Computed values

r2SCAN with HSE06 band edges run on Y4GeO8 [Pnma], oxygen vacancy defect (Vac_{O}), Wyckoff position 4c at (0.12, 0.25, 0.78) (remark: further charges may be stable) finished: E_ZPL (hole capture, initial charge +1) = 3.18 eV, E_rel (h⁺ capture at q = +1) = 1.16 eV, average vibrational quantum for hole capture by a center of charge +1 = 50 meV, lower-bound Huang-Rhys factor for capture of a hole by the defect with charge +1 = 23.0, classical nonradiative hole-trapping barrier (defect charge +1 before capture) = 0.88 eV, luminescence peak if a centre of charge +1 captures a hole radiatively = 2.02 eV